DFT results

| Formula | Space group | Case | Method | Remark | Result | expt. |
|---|---|---|---|---|---|---|
| orthorhombic CaW₂O₆ | Pmn2₁, no. 31 | - | DFT (r2SCAN) | - | formation energy per atom -2.5 eV/atom | - |
| zincblende beryllium sulfide | - | - | r²SCAN, at 300 K with vibrations | - | V(300 K) from r2SCAN with phonon contributions 14.61 Å³/atom | - |
| orthorhombic YHO (yttrium hydride oxide) | Pnma, no. 62 | - | r²SCAN+D4 | - | formation energy per atom -2.5 eV/atom | - |
| LuAu2In | Fm-3m | - | DFT (r2SCAN) | - | electrical resistivity due to phonon scattering at 300 K in the direction of highest conductivity, calculated with r²SCAN 17.50 μΩ-cm; resistivity anisotropy ρ_max/ρ_min (r2SCAN) 1; r2SCAN electron-phonon resistivity at 77 K in the Ziman approximation 4.04 μΩ-cm; temperature coefficient of the phonon-limited resistivity at 300 K in r2SCAN 0.339 % per K; r2SCAN Drude scattering time τ at 300 K 6.0 fs; ħω_p (r²SCAN) 6.80 eV | - |
| CaN2 | Immm | - | DFT (r2SCAN) | - | V/N 14 Å³/atom | - |
| trigonal MnBr₂ (manganese(II) bromide) | P3̄m1, no. 164 | - | r²SCAN+U | - | maximum local magnetic moment 4.58 μB; magnetic polarization J 0.00 T; energy of the lowest non-ferromagnetic order relative to the ferromagnetic state -1 meV per magnetic atom | ordered moment 5 μB (trigonal, for Mn, 1.35 K) |
| tetragonal Na₄SnS₄ (sodium tetrathiostannate) | P4̄2₁c, no. 114 | - | r²SCAN+rVV10 | without LO-TO splitting | highest-frequency Γ mode without LO–TO splitting 349 1/cm | - |
| tetragonal Ga₂GeI₂ | I4̄m2, no. 119 | temperature: 300, bands: hse06, carriers: holes, doping: 19 | strained cells' levels (r²SCAN, without spin-orbit coupling) | - | deformation potential E_def of the valence band 2.9 eV | - |
| cubic MgMo₂Pt | F4̄3m, no. 216 | - | DFT (r2SCAN) | - | integrated solar absorptance A_sol of an optically flat surface 38 %; −ε1/ε2 at 633 nm 0.00; reflectance at 633 nm 55 %; visible light transmittance of a film 10 nm thick 15 % | - |
| Ga3AsP2 | I-4m2 | - | DFT (r2SCAN) | - | electron density-of-states effective mass 1.226 m0; electron effective mass in the lightest direction 0.27 m0; effective electron mass mn* in the direction of largest mass 0.36 m0; vertical energy gap from the conduction band edge to the next band up 0.44 eV; hole DOS mass 1.029 m0; effective hole mass mh* along the direction of smallest mass 0.38 m0 | - |
| monoclinic Mn₇CuSi₁₃ | Cc, no. 9 | gap: own, wavelength: 2000, thickness: 500 | r²SCAN with independent particles and r²SCAN's gap | - | variation of the optical absorption onset with polarisation 0.04 eV; abs. coeff. (2000 nm) 0.00 per μm; photovoltaic efficiency limit for an absorber thickness of 500 nm 14.9 %; high-frequency dielectric constant ε∞ in the independent-particle approximation 25.59 | - |
| BaAcAgO3 | Imm2 | - | DFT (r2SCAN) | - | theoretical density 7.13 g/cm3; E_coh 5.21 eV/atom | - |
| CsCaHCl2 | P4/mmm | - | hybrid DFT (HSE06) | - | calculated smallest direct band-gap energy Eg,dir 4.93 eV | - |
| rhombohedral LiBiSe₂ | R3̄m, no. 166 | - | hybrid DFT (HSE06) | - | net magnetization 0.0 μB/atom | - |
| trigonal SnGe₂O₆ | P3̄1m, no. 162 | - | a calculation of effective masses (r²SCAN on HSE06's structure, without spin-orbit coupling) | - | effective hole mass mh* along the direction of smallest mass 1.47 m0; largest principal effective mass of holes 18.42 m0; vertical energy spacing from the valence band edge to the next band below 0.33 eV; minimum vertical separation between the two lowest conduction bands near the CBM (r2SCAN) 5.00 eV; smallest separation ΔE_min to the next band for near-edge hole states 0.00 eV | - |
| monoclinic NbTe₂ (niobium ditelluride) | C2/m, no. 12 | - | vdW-DF3-opt2 | - | net magnetization 0.0 μB/atom | - |